formula  system  functional  remark  transition-state energy relative to the separately adsorbed reactants [eV]
cyclo[C(O)CCH<sub>2</sub>CHCCCH<sub>2</sub>CH<sub>2</sub>](ads) + O(ads) → cyclo[C(O)CCHCHCCCH<sub>2</sub>CH<sub>2</sub>](ads) + OH(ads) on Ir(100)  -  RPBE//rev-vdW-DF2  -  1.41
reaction Rh(EtCp)(cod)* + O* → Rh(cyclo[C(CHCH3)CHCHCHCH])(cod)* + OH* on Rh(100)  cod: 1,5-cyclooctadiene  optB88-vdW//rev-vdW-DF2  the same calculation in rev-vdW-DF2 missed its lab check; an adsorbed state has a lower form, perhaps behind a barrier  0.84